Computed values

According to HSE06, an In–Si defect pair (In<sub>Si</sub>–Si<sub>i</sub>) in silicon (charge 0, spin 1/2, about Cs symmetry, nucleus: Si with 5 Si at 2.33 to 2.56 Å, 2.56 Å from the atom with the most spin, mean of 2 alike) (remark: probably depends on the cell's size; the isotropic part lacks core polarization) has an isotropic hyperfine interaction with the ²⁹Si nucleus of -33.5 MHz and an anisotropic ²⁹Si hyperfine constant b (A∥ = a + 2b) of -1.33 MHz. At the PBEsol on HSE06 geometries level, a Ge–vacancy defect pair (GeSi–VN) in beta-silicon nitride (space group No. 176) (charge -2, spin 1/2, on the N site with 3 Si at a mean 1.74 Å, about Cs symmetry, nucleus: Si with 4 N at 1.72 to 1.75 Å, 5.16 Å from the atom with the most spin, mean of 2 alike) (remark: the isotropic part lacks core polarization) shows an isotropic hyperfine interaction with the ²⁹Si nucleus of -5.23 MHz and an anisotropic ²⁹Si hyperfine constant b (A∥ = a + 2b) of -1.00 MHz. At the DD-PBE0 on HSE06 geometries level, an oxygen divacancy (VO–VO) in hafnium silicate (space group No. 141) (charge -3, spin 1/2, about C1 symmetry, nucleus: Si with 3 O at 1.71 to 1.75 Å, 2.66 Å from the atom with the most spin) (remark: the isotropic part lacks core polarization) shows an isotropic hyperfine interaction with the ²⁹Si nucleus of 51.0 MHz and an anisotropic ²⁹Si hyperfine constant b (A∥ = a + 2b) of -9.49 MHz. At the HSE06 level, interstitial Si in 4H-SiC (space group P63mc) (4H polytype, charge -1, spin 1/2, about C1 symmetry, nucleus: Si with 2 C at 1.79 to 1.85 Å and 3 Si at 2.04 to 2.48 Å, part of the defect and with the most spin) (remark: this charge is never the stable one; the isotropic part lacks core polarization) shows an isotropic hyperfine interaction with the ²⁹Si nucleus of -203 MHz and an anisotropic ²⁹Si hyperfine constant b (A∥ = a + 2b) of -56.0 MHz. At the DD-PBE0 on HSE06 geometries level, an oxygen divacancy (VO–VO) in alpha-quartz silica (charge -1, spin 1/2, about C2 symmetry, nucleus: Si with 2 O at 1.68 Å and 2 Si at 2.53 Å, with the most spin) (remark: the isotropic part lacks core polarization) shows an isotropic hyperfine interaction with the ²⁹Si nucleus of -648 MHz and an anisotropic ²⁹Si hyperfine constant b (A∥ = a + 2b) of -33.8 MHz.